Simulation summary

Compound  Symmetry  Method  Result
Rb2NpI4Br2  No. 12  r2SCAN+rVV10  m*_DOS (electrons) 4.7 m_e; conduction-band effective DOS at 300 K 2.5e+20 cm⁻³; CB1–CB2 separation within the CBM spin channel 0.00 eV; ΔE from CBM to opposite-spin CBM 0.76 eV; hole effective mass m_p* 1.8 m_e; valence band DOS mass 1.3 m_e
CaCd3Br8  No. 166  r2SCAN+rVV10  m*_DOS (electrons) 0.32 m_e; conduction-band effective DOS at 300 K 4.5e+18 cm⁻³; CB1–CB2 separation 0.43 eV; hole effective mass m_p* 2.6 m_e; valence band DOS mass 15 m_e; N_V (300 K) 1.4e+21 cm⁻³
GaCrMoO6  No. 102  r2SCAN+U  m*_DOS (electrons) 5.4 m_e; conduction-band effective DOS at 300 K 3.1e+20 cm⁻³; CB1–CB2 separation within the CBM spin channel 0.01 eV; hole effective mass m_p* 5.6 m_e; valence band DOS mass 10 m_e; N_V (300 K) 8.5e+20 cm⁻³
Eu(SeO3)Cl  Pnma  r2SCAN  m*_DOS (electrons) 23 m_e; conduction-band effective DOS at 300 K 2.7e+21 cm⁻³; CB1–CB2 separation within the CBM spin channel 0.00 eV; hole effective mass m_p* 9.9 m_e; valence band DOS mass 12 m_e; N_V (300 K) 9.9e+20 cm⁻³